Simulation summary

Compound  Case  Theory  Remark  Shortest distance from Dy to O vacancy [Å]
M-phase (P21/c) HfO₂ (1̄11) film with 6 layers of metal ions and vacuum on both sides  2 substitutional Dy (Hf site, second cation layer) and 1 V_O per 44 Å² supercell, clean slab  r2SCAN+rVV10  not checked against measurements; includes a move of the O vacancy to the surface  4.53